harmonic transition-state theory on optB88-vdW//rev-vdW-DF2 run on reaction Ru(dmpd)2* → Ru(CH3C(CH)CHC(CH2)CH3)(dmpd)* + H* on Ru(0001) precovered with 0.6 dmpd per nm², 1.59 nm² cell, dmpd: 2,4-dimethylpentadienyl (remark: the same calculation in rev-vdW-DF2 missed its lab check on clean surfaces' barriers; any barrier to entering the layer is left out; may be too fast, as any rise to the separated fragments isn't counted) finished: log10(reaction probability per collision from the gas) at 300 °C, site blocking by the layer ignored = 0.0
harmonic transition-state theory on rev-vdW-DF2 run on CH3CH(CH3)OH* → CH3CH(CH3)O* + H* on Ir(111) at a MeCp precoverage of 1.9 nm⁻², simulation cell of 1.61 nm² in the surface plane (remark: this method missed its lab check on clean surfaces' barriers; any barrier to entering the layer is left out; may be too fast, as any rise to the separated fragments isn't counted) finished: log10(reaction probability per collision from the gas) at 300 °C, site blocking by the layer ignored = -3.0